With HSE06 on r²SCAN geometries, we obtain for an In atom (bonded to 5 O; 2.72 Å from the defect) at interstitial H (charge +1; as a hydroxyl; nearest metals Zn at 2.4 Å, Zn at 2.5 Å, Zn at 2.5 Å, In at 2.6 Å and In at 2.7 Å) in non-crystalline In–Ga–Zn oxide with [In]:[Ga]:[Zn] = 5:1:3 (remark: such values missed their lab check, which had only other elements; a learned potential made the glass; the structure isn't a minimum in HSE06; includes a lasting rearrangement of the glass) a quadrupole coupling C_Q of ¹¹⁵In of -224 MHz.
With HSE, we obtain for interstitial O near the interface of amorphous SiO2 on amorphous InGaZnO4 (model 2) (4.0 Å into the amorphous InGaZnO4 from interface 2, bonded to 2 In + 1 Zn at charge +1, bonded to 2 In + 1 Zn at charge -2) (remark: one site in one model; the defect moves or rebonds away from this site; its depth differs with its charge) a net spin moment (charge state -1) of 1 μB, a length of the O atom's shortest bond, to Zn (charge state -1) of 1.968 Å, an intrinsic atomic orbital (IAO) charge of the O atom (charge state -1) of -0.71 e and a largest Hirshfeld spin of one atom, on O (charge state -1) of 0.58 μB.
Calculations on a free-standing 0.59 nm diameter [0001] nanowire of Ni2Al3 in P-3m1 (10 atoms per repeat, as Al6Ni4, 300 K, current along the wire) with RPBE on rescaled r²SCAN geometries (remark: not checked against measurements) yield a ballistic conductance (Fermi level shifted by -0.2 eV) of 3.50 G₀, a ballistic conductance (Fermi level shifted by -0.1 eV) of 2.91 G₀, a ballistic conductance (Fermi level shifted by +0.1 eV) of 0.846 G₀ and a ballistic conductance (Fermi level shifted by +0.2 eV) of 1.51 G₀.
Calculations on vacancy-assisted La migration in hexagonal MoP (molybdenum phosphide) in P-6m2, no. 187 (Mo sublattice, paired with V_Mo, rich limits at the elemental references or the onset of spontaneous vacancy formation, other compounds not considered) with optB86b-vdW on r²SCAN geometries (remark: the same calculation in r2SCAN missed its lab check; a structure wasn't relaxed in its final electronic state; a saddle isn't fully relaxed; an upper bound; diffusion in real samples may be far faster) yield an activation energy of diffusion with equilibrium vacancies (Mo-rich) of 5.72 eV and an activation energy of diffusion with equilibrium vacancies (P-rich) of 4.35 eV.
With r²SCAN+rVV10, we obtain for the reaction O-TaCl4* + H2O → O-TaCl3(OH)* + HCl (co-reactant's ligand exchange; following O-H* + TaCl5 → O-TaCl4* + HCl; the grafted Ta is bonded to two O of the surface) on hydroxylated monoclinic HfO2(-111) surface bearing 2.3 terminal OH and 2.3 bridging OH per nm² (simulation cell of area 1.31 nm²) (remark: the reference surface relaxed to a lower form; the saddle covers only part of the step; the surface rearranged as it relaxed) a Ta-O distance at the transition state (a bond that the reaction forms) of 2.57 Å, a H-O distance at the transition state (a bond that the reaction forms) of 1.50 Å, a H-Cl distance at the transition state (a bond that the reaction forms) of 4.03 Å, a O-H distance at the transition state (a bond that the reaction breaks, shorter of two) of 0.96 Å, a O-H distance at the transition state (a bond that the reaction breaks, longer of two) of 1.05 Å and a Hf-Cl distance at the transition state (a bond that the reaction breaks) of 4.52 Å.
Calculations on Cu(CF3C(O)CC(CF3)O)* → Cu* + CF3C(O)CC(CF3)O* on the Al/Cu-terminated θ-CuAl2(101) surface with r²SCAN+rVV10//rev-vdW-DF2 (remark: the same calculation in rev-vdW-DF2 missed its lab check; an earlier saddle may be higher) yield an activation barrier from the adsorbed reactant of 0.55 eV.
With ωB97M-V//r²SCAN+rVV10, we obtain for acetylacetone (enol) adsorbed on bare tetragonal SrTiO3(001), TiO2-ended (coverage 0.83 per nm², reacted: split into C5H7O2 (on Ti) and H (on O), 1 O-H bond opened) (remark: the real surface's reconstruction is left out; other products may be lower) a reactive adsorption energy from the gas (negative if exothermic) of -2.60 eV.
With r²SCAN+rVV10, we obtain for Co adatom at a close-packed Pd(100) step (remark: this method missed its lab check on metal adatoms; the slab's magnetism may be an artefact) an adsorption energy at the step's foot, from the free atom (negative if bound) of -4.668 eV.
Calculations on a Mg–N defect pair (Mg_Al–N_O) in sapphire (Al2O3) (charge -1, spin 1/2, about C1 symmetry, nucleus: O with 4 Al at 1.85 to 1.97 Å, 2.66 Å from the atom with the most spin) with HSE yield a net p spin on the atom (in its PAW sphere) of 0.021 electrons.
With DD-PBE0 on HSE06 geometries, we obtain for Ag on Si's site in beta-Si3N4 in P63/m (charge 0, spin 3/2, about Cs symmetry, nucleus: Ag with 4 N at 1.97 to 2.05 Å, part of the defect, 1.97 Å from the atom with the most spin) a net spin on the atom (in its Voronoi cell) of 0.723 electrons.
Calculations on the aqueous cleavage of the Si-B bond of SiF3-BH3⁻ (a cluster model of boron-doped silicon) by F⁻ (microsolvated by 3 extra waters, 1 mol/L etchant, associative route) with PBE0-D3(BJ)/SMD//B3LYP-D4 (remark: this method missed its lab check; continuum solvation is poor at so high a charge) yield a Gibbs energy of the reactant complex relative to the separated reactants (25 °C) of 41.6 kJ/mol, a Gibbs energy of the first transition state relative to the separated reactants (Si-O forms and H transfer, 25 °C) of 98.7 kJ/mol, a Gibbs energy of the first intermediate relative to the separated reactants (adduct, 25 °C) of 91.7 kJ/mol, a Gibbs energy of the second transition state relative to the separated reactants (H transfer, 25 °C) of 134.3 kJ/mol, a Gibbs energy of the second intermediate relative to the separated reactants (adduct, 25 °C) of 27.2 kJ/mol and a Gibbs energy of the third transition state relative to the separated reactants (Si-F forms and Si-B breaks, 25 °C) of 80.5 kJ/mol.
With ωB97M-V//ωB97X-D3(BJ), we obtain for the gas-phase dissociative electron attachment e⁻ + Co(NH2)(iPr-amd) → Co(iPr-amd)⁻ + NH2 (iPr-amd: N,N'-diisopropylacetamidinato) (remark: not checked against measurements; a ground state's spin is unsure) a thermochemical threshold energy at 0 K of 3.24 eV.
With r²SCAN ΔSCF on r²SCAN+rVV10 geometries, we obtain for a C atom (bonded to H and 2 C; one of 3 alike) of intact adsorbed pyridine on pristine NiAl (110) facet (surface concentration Γ = 1.08 nm⁻²) (remark: not checked against measurements; a charge-transfer final state, so the main line may lie higher) a core-level C 1s binding-energy shift (relative to C bonded to H and 2 C in gaseous pyridine, a mean over 3 such atoms, after adding the adsorbate-free surface's work function) of -0.87 eV and a final-state (screening) part of the C 1s shift (relative to C bonded to H and 2 C in gaseous pyridine, a mean over 3 such atoms, after adding the adsorbate-free surface's work function) of -2.61 eV.
Calculations on the transition state of the gas-phase protolysis Ru(CH3)Cp(CO)2 + HBr → RuCpBr(CO)2 + CH4 (reaction step 1 of 2 on the singlet potential energy surface) with ωB97X-D3(BJ) yield a Ru-C distance (bond that the reaction breaks) of 2.28 Å, a Ru-C Mayer bond order (bond that the reaction breaks) of 0.64, a H-Br distance (bond that the reaction breaks) of 1.85 Å, a H-Br Mayer bond order (bond that the reaction breaks) of 0.48, a Ru-Br distance (bond that the reaction forms) of 3.52 Å and a Ru-Br Mayer bond order (bond that the reaction forms) of 0.10.
With transition-state theory with Eckart tunneling on ωB97M-V//ωB97X-D3(BJ), we obtain for the gas-phase ligand-exchange reaction SiHCl3 + SiF4 → SiCl3F + SiHF3 (remark: not checked against measurements) a log10 of the rate constant in cm³ molecule⁻¹ s⁻¹ (100 °C, high-pressure limit) of -40.6, a log10 of the rate constant in cm³ molecule⁻¹ s⁻¹ (200 °C, high-pressure limit) of -35.1, a log10 of the rate constant in cm³ molecule⁻¹ s⁻¹ (300 °C, high-pressure limit) of -31.4 and a log10 of the rate constant in cm³ molecule⁻¹ s⁻¹ (400 °C, high-pressure limit) of -28.8.
With r²SCAN, we obtain for an O atom (bonded to 3 Ga; 3.17 Å from the defect) at an O vacancy holding two H (charge +2; as one H on metal and a hydroxyl; the missing O was bonded to 3 Ga; nearest metals Ga at 1.8 Å, Ga at 1.8 Å, Ga at 2.3 Å, Ga at 2.9 Å and Ga at 3.3 Å) in am-Ga2O3 (remark: not checked against measurements; a learned potential made the glass; without the cell's charged background, about 0.2 eV higher per unit of positive charge; with the core hole its sign may differ) an initial-state O 1s binding-energy shift (relative to its element's mean in the defect-free film) of -0.19 eV and an initial-state O 1s binding-energy shift (relative to the same atom without the defect) of 0.29 eV.
Calculations on an Al–vacancy defect pair (Al_B–V_N) in h-BN (at the measured lattice, charge 0, spin 1/2, about C2 symmetry, nucleus: N with 3 B at 1.43 to 1.47 Å, 1.43 Å from the atom with the most spin, mean of 2 alike) with PBEsol on HSE06 geometries yield an isotropic ¹⁴N hyperfine coupling a of 13.4 MHz, an axial ¹⁴N hyperfine coupling b (A∥ = a + 2b) of 2.12 MHz, a quadrupole coupling eQVzz/h of ¹⁴N of -0.34 MHz and a net spin on the atom (in its Voronoi cell) of 0.030 electrons.
Calculations on the protolytic ligand substitution of Co(CH2CHCH2)(CO)3(g) with HN(CH3)2(g) that produces Co(N(CH3)2)(CO)3(g) and releases CH3CHCH2(g) with r²SCAN-D4//ωB97X-D3(BJ) (remark: the same calculation in ωB97M-V missed its lab check on activation energies; the saddle lies below the separated products) yield an activation enthalpy at 298 K (from separated reactants, singlet path) of 76.2 kJ/mol.
Calculations on the reaction O-H* + AlMe2(OiPr) → O-AlMe(OiPr)* + CH4 (first ligand exchange) on Si(100)-2×1 slab with one OH on every dimer atom on one side of the row and one H on every dimer atom on the other (simulation cell of area 1.18 nm²) with HSE06-D3(BJ)//r²SCAN+rVV10 (remark: its k-points omit Γ, so the gap may be too wide) yield a calculated gap of the thin slab with its surface states (before the step) of 1.99 eV, a highest occupied level of the slab (before the step, relative to vacuum) of -5.25 eV, a lowest unoccupied level of the slab (before the step, relative to vacuum) of -3.26 eV, a calculated gap of the thin slab with its surface states (at the transition state) of 1.99 eV, a calculated gap of the thin slab with its surface states (after the step, with any gaseous product gone) of 1.97 eV and a highest occupied level of the slab (after the step, with any gaseous product gone, relative to vacuum) of -4.91 eV.
With ωB97M-V//ωB97X-D3(BJ), we obtain for gaseous RuH(hfac)(CO)2 (name: dicarbonyl(hexafluoroacetylacetonato)hydridoruthenium) a C 2p share of the extra electron's orbital in the relaxed anion of 60 %, a O 2p share of the extra electron's orbital in the relaxed anion of 29 %, a F 2p share of the extra electron's orbital in the relaxed anion of 4 %, a share of the extra electron's orbital in the relaxed anion that lies outside the free atoms' occupied shells of 4 % and a root-mean-square radius of the extra electron's orbital in the relaxed anion of 2.0 Å.
With ωB97M-V/SMD//B3LYP-D4 with no outer waters, we obtain for [Pd(CH2N5)(CH3N5)(OH)(H2O)](aq) (square planar, singlet, ligand bound by 2 ring N, protonated at ring N; ligand, in any protonation state: 5-aminotetrazolate) a lowest Wiberg bond order from Pd to the ligand's ring N of 0.34, a highest Wiberg bond order from Pd to the ligand's ring N of 0.40, a Wiberg bond order from Pd to hydroxide of 0.50 and a Wiberg bond order from Pd to water of 0.24.
With PBE0-D3(BJ)//ωB97X-D3(BJ), we obtain for the reactant complex of the gas-phase addition Mo((CH3)3CN)2Cl2 + H2O → Mo((CH3)3CNH)((CH3)3CN)(OH)Cl2 (singlet) (remark: not checked against measurements) an enthalpy at 298 K relative to the separated reactants of -36.5 kJ/mol.
Calculations on the SiF3-NHSiH3 + H2O reaction in aqueous solution (Si–N cleavage, silicon nitride cluster model) (no additional explicit waters, 1 M etchant, associative pathway) with LC-ωPBE-D3(BJ)/SMD//B3LYP-D4 (remark: this method missed its lab check; ωB97M-V's Si-N barriers are far below those from measured etch rates) yield a Gibbs energy barrier at 25 °C (largest rise from the reactants or any minimum reached first) of 101.5 kJ/mol and a log10 of the Eyring rate per bond in s⁻¹ (25 °C, in pure water) of -5.0.
Calculations on a free-standing 1.24 nm thick (111) film of TiSi2 in Fddd (with a the shortest axis and c the longest, 20 atomic layers, both faces Si-terminated and cut 0.28 Å above the next Si layer, with 4.4 H atoms/nm² adsorbed in an ordered layer on the top face, 300 K, current along [1-10]) with r²SCAN (remark: not checked against measurements) yield a ballistic conductance per width (Fermi level shifted by -0.2 eV) of 6.54 G₀/nm, a ballistic conductance per width (Fermi level shifted by -0.1 eV) of 5.95 G₀/nm, a ballistic conductance per width (Fermi level shifted by +0.1 eV) of 5.05 G₀/nm and a ballistic conductance per width (Fermi level shifted by +0.2 eV) of 4.76 G₀/nm.